Calculated properties

[the study of adsorption in HSE06+D4 (starting from r²SCAN's structures)] tetragonal BiCuBr4 (No. 91), (110) surface, slab: large: CO adsorption energy (HSE06+D4) = -0.67 eV
[DFT-HSE06] monoclinic TlVO3 (No. 11): calculated energy band gap = 2.87 eV
[DFT-r2SCAN] monoclinic Li4Sr3CaGa3AlN8 (No. 6): net magnetization = 0.00 μB/atom
[HSEsol] monoclinic AgIn17Sb6S36 (No. 6): calculated energy band gap = 0.92 eV
[HSE06 with spin-orbit coupling] tetragonal LiAgHgGeSe4 (No. 82): calculated energy band gap = 1.23 eV
[DFT-PBEsol] cubic Ba2OsO6 (No. 225): bulk modulus B0 = 64 GPa
[r²SCAN+rVV10] rhombohedral ScIn3Se6 (No. 146): calculated minimum direct band gap = 1.12 eV
[r²SCAN+rVV10] hexagonal WTeSe (No. 186), (10-13) surface (remark: may be polar): surface energy per unit area = 0.91 J/m^2